| compound | space group | system | theory | remark | result | experimental value |
|---|---|---|---|---|---|---|
| orthorhombic TiZrHf2N2 | #38 | - | HSE06 | - | mean atomic volume 15 A^3/atom | - |
| tetragonal AlZn2Au | #119 | - | TM | - | DOS near E_F (about ±0.2 eV) 0.361 states/eV per atom; ⟨v_F⟩ 9.777 10⁵ m/s | - |
| tetragonal In2CuAsSe2 | #119 | - | LDA | - | ΔE_f -0.3 eV/atom | - |
| tetragonal Ga3NAs2 | #119 | +0.5% (001) biaxial strain | r²SCAN | doubtful: the result may have an error that comes from the set-up or the analysis | longest Ga bond length in the first coordination shell 2.393 angstrom | - |
| tetragonal AlCuNi2 | #139 | +1% (001) biaxial strain | r²SCAN | - | lattice parameter along the a axis 3.771 angstrom; unit-cell parameter c 6.355 angstrom; density 7.641 g/cm^3; average distance from each atom to its closest neighbor 2.466 angstrom; min. Al–1NN distance 2.466 angstrom; longest Al bond length in the first coordination shell 2.666 angstrom | - |
| V2Ni2PtPd | Pmm2 | -1% biaxial strain in the (100) plane | r²SCAN | - | lowest zone-centre optic mode frequency (negative when imaginary) 78.52 1/cm | - |
| tetragonal SnZnAu2S4 | #121 | - | N12-SX | - | mean atomic volume 23 A^3/atom | - |
| orthorhombic Ca3SrK2Rb2Sb4 | #42 | - | LDA | doubtful: it includes the strain energy of another functional's geometry | mixing energy relative to RbKCa2Sb2 and RbKSr2Sb2 in the P4mm structure 4.357 meV per atom | - |
| tetragonal PtTiZr2 | #123 | - | r²SCAN | - | density 9.207 g/cm^3; average distance from each atom to its closest neighbor 2.902 angstrom; lattice parameter along the a axis 3.337 angstrom; unit-cell parameter c 6.891 angstrom; average distance from the Pt site to its 8 nearest neighbors 2.882 angstrom | - |
| tetragonal FeLiCl4 | #82 | - | HISS | doubtful: it relaxed to a cell whose proportions differ from the given one's by over 8% | C33 8.67 GPa; C44 3.44 GPa; largest single-site spin moment (m_max) 4.113 μB; VRH Poisson's ratio 0.219; v_L (polycrystal) 1.885 km/s; transverse elastic wave velocity in the polycrystal 1.130 km/s | - |
| rhombohedral Hf3N4 | #166 | - | PET-MAD-S 1.6 (machine-learned potential) | - | ΔE (vs. I-43d phase) 17.71 meV per atom | - |
| monoclinic LuHOSe | #11 | - | PBEsol | - | lowest zone-centre optic mode frequency (negative when imaginary) 69.89 1/cm; mean clamped-ion dielectric constant 5.816; directionally averaged long-wavelength refractive index 2.412 | - |
| cubic RuTe2 | - | at 2 gigapascals | PBEsol | - | v_L (polycrystal) 5.302 km/s; transverse elastic wave velocity in the polycrystal 3.071 km/s; Debye temperature from elastic constants 364.8 K | - |
| zinc-blende MgSe | - | [001], [110] shear strain component = +2.4% | WC | - | calculated smallest valence-to-conduction band gap at the same k-point 2.425 eV | unstrained MgSe (zincblende, F-43m): band gap 4.0 eV |
| tetragonal PbSnBe2Sb4 | #82 | - | PET-OMAD-S (machine-learned potential) | - | Hill shear modulus 23.56 GPa; Hill-averaged Young's modulus 60.86 GPa; frequency of the highest optical mode at Γ in the computed cell 497.6 1/cm; mixing energy relative to BeSnSb2 and BePbSb2 in the I-42d structure 0.667 meV per atom; VRH Poisson's ratio 0.292; v_L (polycrystal) 3.607 km/s | - |
| monoclinic Ni2FeTe4 | #12 | +3% (001) biaxial strain, out-of-plane dimension fixed | CHGNet 0.3.0 (machine-learned potential) | - | lowest zone-centre optic mode frequency (negative when imaginary) 42.66 1/cm | - |
| zinc-blende SiGe | F-43m | +2.4% uniaxial strain along [001] | HSE06 | - | calculated smallest valence-to-conduction band gap at the same k-point 2.272 eV; strain-induced change in total energy 4.720 meV per atom; tension-positive uniaxial stress 2.990 GPa | - |
| orthorhombic In4PAsSb2 | #25 | at 6 gigapascals | HSE06 | - | calculated band gap E_g 0.8 eV | - |
| tetragonal TlBaLiSb2 | #119 | using the LiBaInSb2 cell parameters | LDA | - | DOS near E_F (about ±0.2 eV) 0.188 states/eV per atom | - |
| monoclinic Au2N2C2SO | #6 | +3% (001) biaxial strain | r2SCAN+D3(BJ) | - | calculated band gap E_g 2.0 eV | - |
| RbNaZn2P2 | P-3m1 | - | r2SCAN+D4 | doubtful: it includes the strain energy of another functional's geometry | ΔE_f -0.5 eV/atom | - |
| tetragonal Ga4BP5 | #119 | - | PBEsol | - | ΔE_f -0.3 eV/atom | - |
| monoclinic Al6Zn3ZrHf2 | #12 | - | rev-vdW-DF2 | - | mean atomic volume 17 A^3/atom | - |
| orthorhombic AlPd2Ca | #59 | - | WC | doubtful | DOS near E_F (about ±0.2 eV) 0.363 states/eV per atom | - |
| cubic GaNi4Lu | #216 | - | rMS-RPBEl | - | mean atomic volume 13 A^3/atom | - |
| monoclinic CdHg2SeTe2 | #8 | using the Hg2ZnSeTe2 cell parameters | PBEsol | - | calculated band gap E_g 0.0 eV | - |
| rhombohedral WVZr2 | #166 | - | HISS | doubtful | mean atomic volume 19 A^3/atom | - |
| orthorhombic LaBa | #65 | - | MACE-MPA-0 (machine-learned potential) | doubtful: it relaxed to a cell whose proportions differ from the given one's by over 8% | mean atomic volume 47 A^3/atom | - |
| tetragonal NbTiPb2O6 | #123 | - | HISS | without LO-TO splitting | top zone-centre optical mode 616 1/cm | - |
| tetragonal PtRu | #123 | [100], [001] shear strain component = +3.6% | r²SCAN | - | DOS near E_F (about ±0.2 eV) 1.332 states/eV per atom; ⟨v_F⟩ 4.859 10⁵ m/s; strain-induced change in total energy 12.73 meV per atom; shear stress 7.669 GPa | - |
| trigonal V3NbTa2C3 | #156 | - | HSE06 | doubtful: it includes the strain energy of another functional's geometry | ΔE_f -0.6 eV/atom | - |
| cubic AlNiCoNb | #216 | at 6 gigapascals | r²SCAN | - | lowest zone-centre optic mode frequency (negative when imaginary) 187.2 1/cm | - |